RPBE gives the Cl-containing symmetric tilt CSL boundary Σ13 (431)[-111] in fcc-Cu (number of solute atoms per unit GB area = 1.02 nm⁻²) (remark: the same calculation in r2SCAN missed its lab check) a minimum segregation energy over all sites, relative to the most stable bulk Cu site (negative if bound) of -1.04 eV.